{"compound": "hydroxylated β-Ga2O3(010), with 5.8 terminal OH and 5.8 bridging OH per nm²", "system": "etch step *Ga + *OH + HF(g) + H2O(g) → *Ga-F + H2O(g) + H2O(g) (HF turning OH into H2O, with H2O as the proton's relay), 1.37 nm² cell", "method": "RPBE//r²SCAN+rVV10", "remark": "not checked against measurements; a barrierless path may exist; a higher saddle may lie on the way; the saddle covers only a later part of the step; the saddle covers only part of the step", "reverse activation energy relative to the adsorbed products [eV]": 0.14}
{"compound": "ZrO₂ (polar orthorhombic, No. 29) doped with Ca and Nb on 6.25% and 12.5% of the cation sites respectively", "system": "stress-free, one quasi-random Zr26Nb4Ca2O64 cell, uniform polarization reversal with the polar and spacer layers swapping roles", "method": "r²SCAN+rVV10", "remark": "not checked against measurements", "ferroelectric switching barrier [meV per formula unit]": 37.8, "E_reversed − E_initial (dopants fixed in place) [meV per formula unit]": 4.9, "spontaneous polarization P_s (half the switched charge along c) [μC cm⁻²]": 52.3}
{"compound": "MgZnSe2", "space_group": "P-4m2", "system": "Pd on Zn's site, an ordered alloy", "method": "HSE06", "maximum stable charge state [e]": 1}
{"compound": "cyclo[CH(SiI₃)CHCHCHCH](ad) → C5H5(ad) + SiI₃(ad) reaction on the Si termination of HfSi(210) (unit cell with b < c < a)", "method": "harmonic transition-state theory on RPBE//rev-vdW-DF2", "remark": "an adsorbate has partly split; it probably has a faster way to split; further bonds break past the saddle", "log10 of the reverse reaction rate per site in s⁻¹ at unit coverages and 300 °C": -5.1}
{"compound": "fluorinated MgO(111), with 13.1 F per nm²", "system": "reaction Mg(CH3)* + F* → Mg vacancy + MgF(CH3)(g) at a top Mg atom (originally bonded to 3 O and 3 F), 1.22 nm² cell", "method": "RPBE//r²SCAN+rVV10", "remark": "not checked against measurements", "desorption energy (E_des) of the etch product [eV]": 3.82}
{"compound": "monoclinic HfO2", "space_group": "P21/c", "system": "Ta on Hf's site next to interstitial H, net spin 0 μB at charge 0 and 1 μB at charge -1", "method": "HISS", "remark": "from an extrapolated curve; such barriers missed their lab check, and real ones can be far lower", "classical barrier to electron trapping by the defect in charge state 0, from configuration-coordinate curves [eV]": 0.00}
{"compound": "corundum (Al₂O₃)", "system": "Siᵢ center", "method": "DD-RSH-CAM", "remark": "a lower state may be missing; the host's gap may be too wide; this method missed its lab check", "trap depth E_c − E_t (4−/2−) [eV]": 1.49}
{"compound": "β-Si₃N₄(0001) with F and NH coverages of 6.0 and 6.0 nm⁻², respectively", "system": "ligand transfer F* + GeCl4 → Cl* + GeFCl3, which hands Cl to a top Si atom (originally bonded to 3 N and 1 F), 1.50 nm² cell", "method": "RPBE//r²SCAN+rVV10", "remark": "r2SCAN+rVV10 missed its lab check on barriers", "activation energy E_a, referenced to the adsorbed state [eV]": 2.92, "apparent activation barrier relative to the separated reactants [eV]": 3.15, "reverse activation energy from the adsorbed products [eV]": 2.01, "overall energy barrier, desorption included (largest energy rise from any state to any later state) [eV]": 3.15}